Computed values

DFT (PBEsol) run on Heusler VMn2Al (Fm-3m) (remark: doubtful) finished: mean density of states in a window of roughly ±0.2 eV centred on E_F = 0.719 states/eV per atom, Fermi velocity averaged over the Fermi surface = 2.219 10⁵ m/s, spin polarization P close to the Fermi level = -91.33 %, largest single-site spin moment (m_max) = 1.325 μB [observed: ordered moment = 1.5 μB (L21, for Mn, 298 K, neutron powder diffraction)]
DFT (PBE) run on NaLi2F3 (#10), under biaxial strain of +1% in the (010) plane, other dimensions fixed finished: m_e* = 0.72 m_0
TPSS run on ordered Ta0.5Nb0.5O2 (#65), external pressure of 8 GPa finished: mean density of states in a window of roughly ±0.2 eV centred on E_F = 0.447 states/eV per atom
DFT (PBEsol) run on ordered In0.75Sc0.25N (#156), keeping the In3AlN4 lattice finished: calculated lowest direct band-gap energy E_dir = 0.690 eV
DFT (PBEsol) run on HfTi8 (#38), (001) plane strained biaxially by +1% finished: calculated energy gap = 0.00 eV
DFT (PBEsol) run on ordered Hg0.5Zn0.5Se (#156) finished: min. optical phonon freq. at Γ (imag. as negative) = 28.33 cm⁻¹
DFT-LDA run on VW2MoS8 (P3m1) finished: mean density of states in a window of roughly ±0.4 eV centred on E_F = 0.209 states/eV per atom, largest single-site spin moment (m_max) = 0.000 μB
DFT (PBEsol) run on Mn2RuPtAs2 (Pmn21) finished: mean density of states in a window of roughly ±0.4 eV centred on E_F = 0.506 states/eV per atom, spin polarization P close to the Fermi level = -13.27 %, largest single-site spin moment (m_max) = 3.216 μB
HSE06 hybrid DFT run on ordered Al0.5Ga0.5N (#156) finished: calculated energy gap = 4.01 eV
PET-MAD-S 1.6 (machine-learned potential) run on ordered Cs1.5K0.5AgSb (#6), (001) plane strained biaxially by +1.5% finished: volume per atom = 40.5 Å3/atom
SevenNet-0 (machine-learned potential) run on ScInO3 (#155), (0001) plane strained biaxially by -1% finished: volume per atom = 12.5 Å3/atom
r2SCAN meta-GGA run on Hf5NbN6 (#164), (0001) plane strained biaxially by -1% finished: calculated energy gap = 0.00 eV